DFT results

We ran transition-state theory on rev-vdW-DF2//r2SCAN+rVV10 on the reaction O-H* + HfCl4 → O-HfCl3* + HCl at a full inhibitor layer of hexanethiol (bound by HexSH + OH* → C6H13S* + H2O; 4.2 per nm²), less one molecule per cell, on a-HfO₂ with a surface OH coverage of 6.7 per nm² (1.19 nm² surface unit cell, gas-phase pressure of 10 Pa) (remark: not checked against measurements; one patch of a glass that a learned potential made; the separated products may be too high; with estimated vibrations) and found that its Arrhenius activation energy for desorption of the gaseous product at 250 °C is 0.17 eV and its log10 k_des (k_des in s⁻¹) for the gaseous product at 250 °C is 12.6.